With r2SCAN+rVV10, we obtain for tetragonal CrCu<sub>2</sub>Te<sub>4</sub> in I-42m, #121 a one-dimensional rms displacement of Cu atoms at 298 K of 0.133 Å, a one-dimensional rms displacement of Cr atoms at 298 K of 0.113 Å and a one-dimensional rms displacement of Te atoms at 298 K of 0.135 Å.

With r2SCAN, we obtain for rhombohedral IrMgO<sub>6</sub>Rh<sub>2</sub> in R3, #146 a one-dimensional rms displacement of Mg atoms at 298 K of 0.068 Å, a one-dimensional rms displacement of Rh atoms at 298 K of 0.050 Å, a one-dimensional rms displacement of Ir atoms at 298 K of 0.048 Å and a one-dimensional rms displacement of O atoms at 298 K of 0.065 Å.

Calculations on orthorhombic TlH<sub>2</sub>PO<sub>3</sub> (thallium dihydrogen phosphite) in Pna2<sub>1</sub>, #33 with r2SCAN yield a one-dimensional rms displacement of Tl atoms at 298 K of 0.170 Å, a one-dimensional rms displacement of H atoms at 298 K of 0.217 Å, a one-dimensional rms displacement of P atoms at 298 K of 0.150 Å and a one-dimensional rms displacement of O atoms at 298 K of 0.190 Å.

With r2SCAN+rVV10, we obtain for monoclinic In<sub>2</sub>S<sub>2</sub>Se<sub>2</sub>Zn in C2, #5 a one-dimensional rms displacement of Zn atoms at 298 K of 0.120 Å, a one-dimensional rms displacement of In atoms at 298 K of 0.114 Å, a one-dimensional rms displacement of Se atoms at 298 K of 0.110 Å and a one-dimensional rms displacement of S atoms at 298 K of 0.112 Å.